1. metal-ferroelectric-metal stack of (001)-oriented P4mm BaTiO3 and Cr(001) electrodes at zero bias, 16 cation planes thick, ending in TiO2 below and BaO above, bcc Cr strained to fit the film, abrupt single-domain model, polarized away from the top interface, planes counted from the interface that the polarization points away from: r2SCAN+rVV10 (remark: not checked against measurements) local density of states at the Fermi energy in cation plane 1 0.039 per eV per cation, local density of states at the Fermi energy in cation plane 2 0.40 per eV per cation, local density of states at the Fermi energy in cation plane 3 0.0055 per eV per cation, local density of states at the Fermi energy in cation plane 4 0.53 per eV per cation, local density of states at the Fermi energy in cation plane 5 0.0053 per eV per cation, local density of states at the Fermi energy in cation plane 6 0.32 per eV per cation
2. wurtzite gallium(III) nitride (P6_3mc, hexagonal), B dopant on a Ga site paired with a S dopant on a N site, charge +1, Cs symmetry, local vibrational mode: the highest of 8: r2SCAN ν_harm 816 cm^-1, ω_harm (defect B: ¹¹B → ¹⁰B) 839 cm^-1
3. O-site N near the a-Al2O3/a-InGa3Zn2O8 interface, 6.3 Å into the amorphous InGa3Zn2O8 from interface 1, at a site bonded to 1 Ga + 2 In + 1 Zn, Fermi level at the VBM of amorphous InGa3Zn2O8, against N2 molecules and O2 molecules: HISS (remark: one site in one model; includes a wider rearrangement of the stack; not converged with the cell's size; an unsure charge correction; not checked against measurements) defect formation energy in charge state +5 -9.85 eV, defect formation energy in charge state +3 -4.41 eV
4. melt-quenched amorphous InGaZnO4 (quench rate 3 K/ps), O atom (neighbours Zn at 1.91 Å (which has 4 O), Zn at 1.97 Å (4 O), In at 2.02 Å (6 O)), defect-free melt-quenched model 2, after rearrangement to a lower-energy configuration, 1 eV broadening, energies calibrated against the measured peak of ZnO: LAK with a full core hole on r2SCAN geometries (remark: such values missed their lab check; a learned potential made the glass) O K-edge XAS peak position (5th of 5 peaks) 546.9 eV